Within r²SCAN+rVV10, InCuRbCl$_{6}$ (C2, no. 5) is found to have a mean atomic volume of 28.6 Å3/atom.
Within DFT (r2SCAN), KLi2TlF6 (R3) is found to have an electron effective mass m$_{n}$* (density of states) of 0.80 m_e, an effective density of states for electrons at room temperature of 1.8e+19 cm^-3, an effective mass (holes) of 14 m_e, a m*$_{DOS}$,h of 16 m_e, a VB effective density of states at room temperature of 1.6e+21 cm^-3 and an energy separation between the two highest valence bands of 0.00 eV.
Within r²SCAN+rVV10, C$_{10}$H$_{12}$N$_{2}$OS$_{2}$ (P-1, no. 2) is found to have an electron effective mass m$_{n}$* (density of states) of 5.7 m_e, an effective density of states for electrons at room temperature of 3.4e+20 cm^-3, a ΔE to next CB of 0.00 eV, an effective mass (holes) of 2.4 m_e, a m*$_{DOS}$,h of 4.0 m_e and a VB effective density of states at room temperature of 2e+20 cm^-3.
Ti$_{2}$Na$_{2}$Sb$_{2}$O (I4/mmm, no. 139) was studied in DFT (r2SCAN), where its oxygen 2p occupation number per atom equals 5.0 and its centre of gravity of the occupied O 2p states with respect to the Fermi energy equals -6.00 eV.